Crystal	Symmetry	Theory	Formation energy from the elements [eV/atom]
triclinic Mn5Sb(PO4)6	P1, triclinic	r2SCAN+U	-2.28